Simulation summary

Q: What does the study of doping limits (r2SCAN, against HSE06's band edges) give for rhombohedral CaF2KNSr (R3m, No. 160)?
A: The n-type doping limit below the conduction band minimum is 0.14 eV, the lowest Fermi level attainable by p-type doping, referenced to the VBM is 1.30 eV and the minimum of the electron and hole doping limits is 0.14 eV.

Q: What does r2SCAN give for tetragonal AsTa2W2 (P4/nmm, No. 129)?
A: The cell volume per atom is 17 Å3/atom.

Task: estimate the HSE06 result for tetragonal GaInN2 (P-4m2, No. 115).
Answer: cell volume per atom 13 Å3/atom

Q: What does r2SCAN give for an orthorhombic IrScZn(011) slab (Cmcm, No. 63)?
A: The surface formation energy is 1.5 J m⁻².

Q: What does r2SCAN give for a trigonal CsP3Th2(0001) slab (P-3m1, No. 164) (remark: may be polar)?
A: The surface formation energy is 0.8 J m⁻².

Q: What does HSE06 give for tetragonal O4ThTi (I41/amd, No. 141)?
A: The calculated VBM–CBM gap is 5.5 eV.

Task: estimate the r2SCAN+rVV10 result for triclinic Al7O48RuSi15W (P1, No. 1).
Answer: net magnetization 0.1 μB per atom

Task: estimate the derived from HSE06, and from the study of doping limits (r2SCAN+rVV10, against HSE06's band edges) result for tetragonal Li2SiTe4Zn (I-4, No. 82).
Answer: doping-limit window width 0.72 eV